Calculated properties

compound, space group, system, theory, result
iron dioxide, "P-31m, trigonal", "double counting: following, kelvin: 600", PBEsol+DMFT at 600 K, "DMFT magnetic-ion character of the band-edge states (lesser of the two edge values, 0 if there is no gap or a broad band defines it) 0.0 %"
karelianite (vanadium(III) oxide), -, "double counting: following, kelvin: 600", PBEsol+DMFT at 600 K, "DMFT magnetic-ion character of the band-edge states (lesser of the two edge values, 0 if there is no gap or a broad band defines it) 0.0 %"
vanadium dioxide, "Pbcn, orthorhombic", "double counting: following, kelvin: 600", PBEsol+DMFT at 600 K, "DMFT magnetic-ion character of the band-edge states (lesser of the two edge values, 0 if there is no gap or a broad band defines it) 0.0 %"
hexavanadium tridecaoxide, "Fmmm, orthorhombic", -, PBEsol+DMFT at 600 K, "DMFT magnetic-ion character of the band-edge states (lesser of the two edge values, 0 if there is no gap or a broad band defines it) 0.0 %"
Heusler Co2SiV, -, "double counting: fixed, kelvin: 600", PBEsol+DMFT at 600 K with a fixed double counting, "DMFT magnetic-ion character of the band-edge states (lesser of the two edge values, 0 if there is no gap or a broad band defines it) 0.0 %"
La2Mn2O5, "Cmcm, orthorhombic", "double counting: following, kelvin: 600", PBEsol+DMFT at 600 K, "DMFT magnetic-ion character of the band-edge states (lesser of the two edge values, 0 if there is no gap or a broad band defines it) 3 %; mean long-time local moment on manganese in dynamical mean-field theory 4.8 Bohr magnetons"
Mn3Os, Immm, "double counting: fixed, kelvin: 600", PBEsol+DMFT at 600 K with a fixed double counting, "DMFT magnetic-ion character of the band-edge states (lesser of the two edge values, 0 if there is no gap or a broad band defines it) 0.0 %"
Cl3Fe2La2Na2, "P-3m1, trigonal", "double counting: following, kelvin: 600", PBEsol+DMFT at 600 K, "DMFT magnetic-ion character of the band-edge states (lesser of the two edge values, 0 if there is no gap or a broad band defines it) 0.0 %"